According to hybrid DFT (HSE06), Ga2Si2O7 (Fd-3m) (lattice fixed to that of In2Si2O7) has a calculated min. direct gap of 3.026 eV.
At the TASK level, YCuSe2 (R-3m) shows a hole effective mass mh* harmonically averaged over directions of 0.608 m_e.
At the TASK level, ordered Ta1.5Nb0.5Au3 (Amm2) shows a calculated bandgap of 0.0 eV.
According to GW (G0W0 from r2SCAN), SrCa2SSe2 (Immm) (biaxially strained by -2.4% in the (001) plane) has a calculated bandgap of 3.6 eV.
At the SevenNet-l3i5 (machine-learned potential) level, Ta4Zr2C3 (P31m) (remark: doubtful: the cell is unstable against strain in DFT) shows a bulk modulus of 203 GPa.
At the MACE-MPA-0 (machine-learned potential) level, Ti4Ag3Hg (I4/mmm) shows an E_form of 0.1 eV atom⁻¹.
According to DFT-LDA, GeSbF5 (C2/c) has an electron effective mass m* of 0.56 m_e.
According to HISS+SOC, CdGaSbS (R3m) has a calculated bandgap of 1.0 eV.
At the DFT (PBEsol) level, GaBNP (P3m1) shows a softest optical mode frequency at q = 0 (negative if unstable) of -76.01 cm-1.
According to hybrid DFT (HSE06), MgSc2HfO6 (R-3) has an E_form of -3.5 eV atom⁻¹.
According to DFT (PBEsol), KMgBN2 (I-4m2) (remark: doubtful) has a hole effective mass mh* harmonically averaged over directions of 3.086 m_e.
At the DFT (PBEsol) level, In4PN3 (P-43m) shows a lattice thermal conductivity (κxx + κyy + κzz)/3 at 300 K of 30.73 W/m-K and an average lattice thermal conductivity of the isotopically pure crystal at 300 K of 30.82 W/m-K.